Calculated properties

[DD-r2SCAN] AlN, gallium–carbon complex (Ga_Al–C_N), ground-state structure at each charge state q (remark: not checked against measurements): relaxation volume for q = +1, E_F at the VBM = 6.3 Å3, defect relaxation volume in charge state +1 at E_F = E_CBM = 13.3 Å3, strain derivative of the defect formation energy, dE_f/dε, for biaxial tension in the (001) plane, q = +1, E_F at the VBM = -54 meV/%, lowest slope of formation energy vs. tensile strain among defect orientations, uniaxial stress along [100], charge +1, Fermi level at the valence band maximum = -39 meV/%, maximum strain derivative of the defect formation energy over orientations, uniaxial tension along [100], charge state +1, Fermi level at the VBM = 20 meV/%